Computed values

BiOS (I4/mmm, #139) by r2SCAN+rVV10 => magnetic moment per atom 0.00 μ_B/atom